* the second transition state in the aqueous cleavage of the Ga-O bond of [Ga(OH)3-OSi(OH)3]⁻ (a cluster model of a silicate of Ga) by HF, 3 further explicit waters, etchant at 1 mol/L, a path on which the metal first binds the new group; at this point: 2 H transfers: ωB97M-V/SMD//B3LYP-D4 Ga-O Wiberg bond order (bond to the leaving group) 0.40, intrinsic atomic orbital partial charge on the central gallium atom 1.32 e, IAO charge q(O) of the leaving atom -1.00 e
* CH3OH(ads) → CH3(ads) + OH(ads) on Ru(10-15): rev-vdW-DF2 (remark: this method missed its lab check; a lower path, on which other bonds change too, may exist) energy barrier for the surface reaction from the adsorbed initial state 1.18 eV, energy of the activated complex relative to the reactant in the gas phase 0.16 eV
* cubic Si in #227, under uniaxial compression along [100], all other stress components relaxed: r²SCAN shortest Si–Si bond length at peak stress among bonds present in the unstrained crystal 2.34 angstrom, largest separation of initially neighboring silicon atoms at the highest stress reached 2.34 angstrom
* (5 1 3)//(-5 2 1) asymmetric boundary (78°) in MnP-structured NiSi: r²SCAN excess volume per area, ΔV/A 0.14 angstrom, d_min(Si-Si) 2.44 angstrom, nearest-neighbour Si–Ni spacing (minimum) 2.17 angstrom, d_min(Ni-Ni) 2.41 angstrom
* unimolecular gas-phase decomposition of GeH2(AsH3) to GeH2 + AsH3: CCSD(T)//ωB97X-D3(BJ) (remark: not checked against measurements) bond dissociation energy at 0 K 0.64 eV
* InGaZnO4 in P2/m, Al on Ga's site next to Si on Ga's site, Ga and Zn ordered in rows, charge +1, C1 but nearly Cs symmetry, atom: the defect's Al, with 4 O as neighbours: r²SCAN ωE (stiffest axis, all other atoms clamped) 552 1/cm, Einstein-oscillator wavenumber ν̃_E for one atom vibrating along its second-stiffest axis in an otherwise rigid lattice 507 1/cm, ν̃_E (softest axis, all other atoms fixed) 425 1/cm
* electron-impact ion-pair formation from gas-phase GaCl2(NC4H8) giving GaCl(NC4H8)⁺ and Cl⁻, ligand: pyrrolidino: r2SCAN-D4//ωB97X-D3(BJ) (remark: not checked against measurements) thermochemical onset at 0 K 7.84 eV
* amorphous Ga-Zn-O with Ga:Zn = 1:5, Ga atom (bonded to 4 O; 2.80 Å from the defect) at interstitial H (charge +1; as a hydroxyl; nearest metals Zn at 2.4 Å, Zn at 2.5 Å, Zn at 2.5 Å, Zn at 2.6 Å and Zn at 2.6 Å): r²SCAN (remark: not checked against measurements; a learned potential made the glass; without the cell's charged background, about 0.2 eV higher per unit of positive charge; with the core hole its sign may differ) initial-state contribution to the Ga 1s binding energy shift from the average over Ga atoms in the defect-free film 0.00 eV, defect-induced initial-state shift in the Ga 1s binding energy of the same atom -0.03 eV
* MoCl on a tetragonal MoSi2(110) surface terminated by both Mo and Si atoms: RPBE//rev-vdW-DF2 (remark: the same calculation in rev-vdW-DF2 missed its lab check) formation energy referenced to solid Mo and gas-phase HCl and H2 -0.15 eV
* gas-phase reaction AsH2(NMe2) → AsH3 + MeN=CH2: r2SCAN-D4//PBE0-D3(BJ) (remark: not checked against measurements) one-step enthalpic barrier at 298 K 313.3 kJ mol⁻¹
* monoclinic HfO2 in #14, Se incorporated on the O sublattice (Se_{O}), most stable configuration of each charge state: HSE06 (remark: not checked against measurements) Fermi level above EV at which the stable charge state changes between +2 and 0, for a hydrostatic volume change of -1.5% 2.249 eV, Fermi level above EV at which the stable charge state changes between +2 and 0, for a hydrostatic volume change of +1.5% 2.308 eV, ε(+2/0) − E_VBM at -2% biaxial (001) strain 2.432 eV, ε(+2/0) − E_VBM at +2% biaxial (001) strain 2.200 eV, defect level E(+2/0) − Ev, uniaxially stressed along [100] to -1% strain 2.273 eV, defect level E(+2/0) − Ev, uniaxially stressed along [100] to +1% strain 2.279 eV
* the gas-phase ion-pair formation e⁻ + Al(SiMe3)Cl2 → AlCl2⁻ + SiMe3⁺ + e⁻: r2SCAN-D4//ωB97X-D3(BJ) (remark: not checked against measurements) thermochemical onset at 0 K 7.05 eV
* aqueous equilibrium [Ni(H2O)6]²⁺ + P2O7⁴⁻ ⇌ [Ni(P2O7)(H2O)4]²⁻ + 2 H2O, ligand, in any protonation state: pyrophosphate: r2SCAN-D4/SMD//B3LYP-D4 with no outer waters (remark: the same calculation in ωB97M-V/SMD missed its lab check; the method's mean absolute error on like measurements is 8.8 log units) log K for binding at 25 °C 30.6
* densified amorphous SiO2 network, one CO molecule: r2SCAN on r2SCAN+rVV10 geometries (remark: not checked against measurements; the glass is a bond-switching model) solution energy E_sol at the lowest-energy site (gas-phase reference, negative = bound, median over 5 simulation cells) 0.19 eV
* In2O3 (Ia-3) doped on In sites at an atomic ratio Ti/(Ti + In) = 6.25% (1.9×10²¹ cm⁻³), r2SCAN cell dimensions of the dopant-free crystal, periodic neutral dopants on 6-coordinate sites with O ligands, local point group 2, spin-orbit effects excluded: r²SCAN (remark: not checked against measurements; another form is close in energy, and other methods may prefer it; the mass is rough, as the band is strongly mixed) Fermi-surface band velocity as a fraction of the undoped band's, corrected for folding by the dopant superlattice 0.75
* RP-phase Ca2TiO4, coherently strained (001) film, biaxial ε∥ = +2%, P42/ncm symmetry: r2SCAN+rVV10 (remark: not checked against measurements) average bond length dav of Ca 2.432 angstrom, minimum first-shell bond length R_min of Ca 2.236 angstrom, effective coordination number (ECoN) of Ca 6.4, largest deviation of Ca from its ideal lattice site 0.14 angstrom, average bond length dav of Ti 1.952 angstrom, minimum first-shell bond length R_min of Ti 1.939 angstrom